DFT results

Formula	Space group	Theory	Volume [Å^3/atom]
orthorhombic NbAlO4	#36	r2SCAN meta-GGA	12
tetragonal MnGe2F6	#84	r2SCAN+U	21